Calculated properties

TiWO4 [Cmmm], (001)-plane biaxial strain: -1.5% by PET-OMAD-S (machine-learned potential) => E_strained − E_unstrained 6.122 meV atom⁻¹, avg. in-plane stress (+ = tension) -6.047 GPa
ordered Cd0.5Zn0.5MnTe2 [R3m], under uniaxial strain of -0.8% in the [11-20] direction by SevenNet-l3i5 (machine-learned potential) => E_strained − E_unstrained 0.207 meV atom⁻¹, uniaxial tensile stress (negative in compression) -0.257 GPa
cubic AlLaO3, [110], [001] shear strain component = +2.25% by PET-OMat-S (machine-learned potential) => E_strained − E_unstrained 2.612 meV atom⁻¹, τ_shear 3.348 GPa
wurtzite AlN [P63mc], +2.4% biaxial strain in the (11-20) plane, other dimensions held by MEAM (force field) => E_strained − E_unstrained 18.43 meV atom⁻¹, avg. in-plane stress (+ = tension) 11.17 GPa
ordered Sn0.2Ge0.1Si0.7 [Cm], (010)-plane biaxial strain: +2% by GFN1-xTB (tight binding) => E_strained − E_unstrained 8.139 meV atom⁻¹, avg. in-plane stress (+ = tension) 2.708 GPa
NbYBa2O6 [Fm-3m], (110)-plane biaxial strain: +0.75% by PBEsol => E_strained − E_unstrained 1.456 meV atom⁻¹, avg. in-plane stress (+ = tension) 2.071 GPa
YAg4In [F-43m], -1.5% biaxial strain in the (001) plane, other dimensions held by LDA => E_strained − E_unstrained 6.970 meV atom⁻¹, avg. in-plane stress (+ = tension) -4.101 GPa
ordered CdSe0.5Te0.5 [R-3m], (0001) biaxial strain, ε_∥ = +2.4%, ε_⊥ = 0 by PET-MAD-S 1.6 (machine-learned potential) => E_strained − E_unstrained 11.11 meV atom⁻¹, avg. in-plane stress (+ = tension) 2.758 GPa
ordered Cd0.2Hg0.8S [R3m], (0001)-plane biaxial strain: -2.4% by SevenNet-l3i5 (machine-learned potential) => E_strained − E_unstrained 7.762 meV atom⁻¹, avg. in-plane stress (+ = tension) -1.947 GPa
ordered In0.5Ga0.5Se, free-standing 2D crystal, +1.2% in-plane biaxial strain by PBEsol => E_strained − E_unstrained 2.000 meV atom⁻¹, average in-plane stress σ_2D (+ tensile, − compressive) 0.894 N/m
ordered HfS0.5Se1.5 [P3m1], (0001)-plane biaxial strain: -1% by PBE+D3(BJ) => E_strained − E_unstrained 2.340 meV atom⁻¹, avg. in-plane stress (+ = tension) -1.554 GPa
ordered W0.5Mo0.5N [P-3m1], (10-10)-plane biaxial strain: +2% by MACE-MPA-0 (machine-learned potential) => E_strained − E_unstrained 19.90 meV atom⁻¹, avg. in-plane stress (+ = tension) 15.50 GPa
Pb2Ag5O6 [P-31m], -3.6% uniaxial deformation along [0001], cell otherwise fixed by PET-OMat-S (machine-learned potential) => E_strained − E_unstrained 11.44 meV atom⁻¹, uniaxial tensile stress (negative in compression) -6.524 GPa
Nb2C [Pnma], (001)-plane biaxial strain: +0.75% by PET-OMAD-S (machine-learned potential) => E_strained − E_unstrained 1.776 meV atom⁻¹, avg. in-plane stress (+ = tension) 2.749 GPa
HfSiSe [P4/nmm], (001) biaxial strain, ε_∥ = +2%, ε_⊥ = 0 by PET-OMat-S (machine-learned potential) => E_strained − E_unstrained 12.73 meV atom⁻¹, avg. in-plane stress (+ = tension) 5.140 GPa
tetragonal SnK2Br6, (001)-plane biaxial strain: -1.2% by PBE+D3 => E_strained − E_unstrained 0.569 meV atom⁻¹, avg. in-plane stress (+ = tension) -0.222 GPa
ordered W0.5Mo0.5Se2 [Pmmn], -4.5% uniaxial deformation along [001], cell otherwise fixed by PET-OMAD-S+D3(BJ) (machine-learned potential) => E_strained − E_unstrained 26.25 meV atom⁻¹, uniaxial tensile stress (negative in compression) -10.43 GPa
Ni6PtFe [Pmm2], (001)-plane biaxial strain: +1% by EAM (force field) => E_strained − E_unstrained 1.877 meV atom⁻¹, avg. in-plane stress (+ = tension) 2.645 GPa
PtS [P42/mmc], -3% biaxial strain in the (100) plane by GFN1-xTB (tight binding) => E_strained − E_unstrained 16.97 meV atom⁻¹, avg. in-plane stress (+ = tension) -5.136 GPa
hcp Rh [P63/mmc], +1% uniaxial strain along [0001], other dimensions held by GFN1-xTB (tight binding) => E_strained − E_unstrained 1.339 meV atom⁻¹, uniaxial tensile stress (negative in compression) 2.388 GPa
Sn6SSe3Te2 [C2/m], (001)-plane biaxial strain: +2.4% by PET-OMat-S (machine-learned potential) => E_strained − E_unstrained 6.253 meV atom⁻¹, avg. in-plane stress (+ = tension) 1.442 GPa
Cu7InO4 [C2/m], (001)-plane biaxial strain: -3% by MACE-MPA-0 (machine-learned potential) => E_strained − E_unstrained 3.949 meV atom⁻¹, avg. in-plane stress (+ = tension) -1.440 GPa
PtCoFe6 [P4/mmm], (001)-plane biaxial strain: +1% by EAM (force field) => E_strained − E_unstrained 1.596 meV atom⁻¹, avg. in-plane stress (+ = tension) 2.205 GPa
SnTi2Pb3O9 [P4mm], (001)-plane biaxial strain: +1.5% by PBEsol => E_strained − E_unstrained 2.722 meV atom⁻¹, avg. in-plane stress (+ = tension) 2.524 GPa